Computed values

Formula	Space group	Method	Remark	Highest optical phonon frequency at Γ [cm-1]
Ga5N2As3	Imm2	r2SCAN	without LO-TO splitting	618